compound, space group, method, result
BaMg₄Zn₉, "I4/mcm, #140", r²SCAN, (ρλ)_max (worst transport axis) 37.8 ×10⁻¹⁶ Ω m²
BiCe₂N, "P4/nmm, #129", r2SCAN+rVV10, G 31.0 GPa; Young modulus 79.4 GPa; ν 0.28; D_calc 8.08 g/cm³; bulk modulus (K) 60.1 GPa; universal anisotropy 1.9
In₂PtRh, "P4/mmm, #123", r²SCAN, plasma frequency ωp 6.39 eV; RMS Fermi velocity 9.06 ×10⁵ m/s; electrical resistivity times electron MFP 12.0 ×10⁻¹⁶ Ω m²; smallest intraband plasma frequency 5.28 eV; largest intraband plasma frequency 8.16 eV; ρ × λ (best axis) 7.63 ×10⁻¹⁶ Ω m²
Ag₅Ca₁₂Mg, "Immm, #71", r²SCAN, bulk modulus 27 GPa
CoFr₃O₃, "P2₁/m, #11", r2SCAN+U+rVV10, cell volume per atom 26.2 A^3/atom
RbSe₄SrTa, "P2₁/m, #11", r2SCAN+rVV10, energy above the hull (EAH) 3 meV atom⁻¹; cohesive energy Ec 4.62 eV/atom; D_calc 4.91 g/cm³; energy of formation including the spin-orbit interaction -1.485 eV/atom
Tb3Ir3Ga8, Immm, r²SCAN, electronic density of states at the Fermi level N(EF) 0.44 per eV per atom
Ca2PdCu3Sn4, P-4m2, r²SCAN, real relative permittivity (n² − k²) at 633 nm -10; absorptive part ε2 of the complex permittivity for 633 nm light 9.5